Simulation summary

| formula | space group | functional | result |
|---|---|---|---|
| SrSe3 | Pc | r2SCAN+rVV10 | electrons per atom (filled shells, Se 4p) 4.5; band centre from the valence band top (filled shells, Se 4p) -2.96 eV |
| Ni2PdPt5 | P1 | r2SCAN meta-GGA | energy of formation 0.0 eV per atom |
| Pu2SnCl8 | C2/m | HSE06 hybrid DFT | calculated least direct gap 3.24 eV |
| FrTlCl2 | R-3m | r2SCAN+rVV10 shifted to the HSE06 gap | refractive index at 589 nm (across c) 1.86; refractive index at 589 nm (along c) 1.84 |
| ordered Ga0.625Al0.375 | C2/m | r2SCAN meta-GGA | reflectance (450 nm) 94 %; reflectance (550 nm) 94 %; reflectance (633 nm) 94 %; reflectance (650 nm) 94 % |
| Sr8PdIn2 | C2/m | r2SCAN meta-GGA | plasma frequency 1.66 eV; rms Fermi velocity 2.49 ×10⁵ m/s; resistivity times mean free path 48.8 ×10⁻¹⁶ Ω m²; lowest plasma frequency 1.46 eV; highest plasma frequency 1.79 eV; resistivity times mean free path along best axis 42.2 ×10⁻¹⁶ Ω m² |
| Ni4Pd2Pt3 | C2/m | r2SCAN meta-GGA | mean Bader charge (Ni) 0.33 e; mean Bader charge (Pd) -0.14 e; mean Bader charge (Pt) -0.35 e |
| Sr3AgSbO6 | R-3c | r2SCAN meta-GGA | hole mass (in the ab plane) 7.9 m_e; hole mass (along c) 2.5 m_e |
| RaIrF6 | R-3m | r2SCAN meta-GGA | electron mass (in the ab plane) 41 m_e; electron mass (along c) 26 m_e |
| LiMoO2 | C2/m | r2SCAN+U | gap slope with pressure -23.4 meV/GPa; calculated gap slope with log volume 2.37 eV; calculated least direct gap slope with log volume 2.42 eV; log moment slope with log volume 0.51; hydrostatic bulk modulus 101 GPa |
| Na2Mn3PuS6 | C2/m | r2SCAN meta-GGA | volume 19 Å³ per atom |
| Na5TlS4 | P2_1/m | r2SCAN meta-GGA | mean Bader charge (Na) 0.85 e; mean Bader charge (Tl) 0.85 e; mean Bader charge (S) -1.27 e |